DFT results

| crystal | symmetry | case | functional | mean atomic volume [Å^3/atom] |
|---|---|---|---|---|
| Al2 Ga1 In1 O6 | R-3 | [0001] axis strained uniaxially by +1% | r2SCAN | 11 |
| Pd1 Ru1 Zr2 | Fm-3m | - | PBEsol | 17 |